DFT results

- Sr5MgS6 (C2/m), uniaxial strain ε = -1.2% along [010]: hybrid DFT (HSE06) d_max from Mg to its first coordination shell 2.802 Å, average transverse strain 0.305 %
- ordered In0.75Al0.25As0.25Sb0.75 (P3m1): DFT (r2SCAN) min. optical phonon freq. at Γ (imag. as negative) 30.21 cm^-1